formula & space group & case & functional & result \\
\hline
PrMnSi(100) surface & P4/nmm & film 3.9 angstroms in thickness & PBEsol+DMFT & largest lasting moment of a d shell in the paramagnet 2.730 μB; largest instantaneous moment of a d shell 3.101 μB \\
W2MoCrN4 & P-6m2 & - & r2SCAN+rVV10 & formation energy -0.41 eV/atom \\